Computed values

CaAl2Se4 (space group Cccm), calculated at 300 K; r2SCAN+rVV10; phonon frequency below which 50% of the heat is carried for a grain size of 100 nm 66 cm^-1; phonon frequency below which 90% of the heat is carried for a grain size of 100 nm 336 cm^-1